Calculated properties

the Bethe-Salpeter equation for an X-ray absorption spectrum (on r²SCAN's bands) predicts that Zn3BeS4 [I-42m, tetragonal] has a X-ray absorption cross section at the first maximum of the sulfur K edge from the Bethe–Salpeter equation of 0.28 Mb.